DFT results

Q: What does HSE06 on r2SCAN geometries give for ordered Sc-for-Al substitution (1 per 6 Al sites) in AlN (space group #186) (wurtzite phase, neutral Al5ScN6 cell with P31m symmetry, under uniaxial tensile stress in the [0001] direction) (remark: on a coarse k-mesh that may miss the band edges)?
A: The HOMO–LUMO gap at the maximum r2SCAN stress (zero if the dopant introduces carriers) is 4.03 eV.